{"formula": "CaFe₂As₂ (Ca122)", "sg": "I4/mmm", "xc": "r²SCAN", "net spin moment [Bohr magnetons per atom]": 0.0}
{"formula": "Fe₃Ir₂", "sg": "C2/m", "xc": "r²SCAN", "net spin moment [Bohr magnetons per atom]": 0.0}
{"formula": "CrRu", "sg": "P6₃/mmc", "xc": "r²SCAN", "net spin moment [Bohr magnetons per atom]": 0.0}
{"formula": "CaGdO2", "sg": "R-3m", "xc": "r²SCAN", "net spin moment [Bohr magnetons per atom]": 0.0}
{"formula": "Ti₄Ir₃", "sg": "P1̄", "xc": "r²SCAN", "net spin moment [Bohr magnetons per atom]": 0.0}
{"formula": "Tm5AsS4", "sg": "Immm", "xc": "r²SCAN", "remark": "4f moments left out", "net spin moment [Bohr magnetons per atom]": 0.0}
{"formula": "perovskite MnVO₃", "xc": "r2SCAN+U", "net spin moment [Bohr magnetons per atom]": 0.0}
{"formula": "Ac2Ge2Te", "sg": "R-3m", "xc": "r2SCAN+rVV10", "net spin moment [Bohr magnetons per atom]": 0.0}